[transition-state theory on rev-vdW-DF2//r2SCAN+rVV10 (no better than guessing on published processes)] bare Mo(110) versus amorphous SiO2 with 4.1 OH per nm², initial uptake of MoOCl4 after the inhibitor butylphosphonic acid (100 Pa; a layer with a one-molecule gap in each cell wherever it stays), precursor at 10 Pa (remark: this method missed its lab check on sticking probabilities; first steps on ideal surfaces, not a film's selectivity; one patch of a glass that a learned potential made; the slab has a lower form; this approach missed its lab check on selectivity; uptake on SiO2 is rough): log10 of the uptake rate on Mo(110) over that on SiO2 (250 °C) = 8.3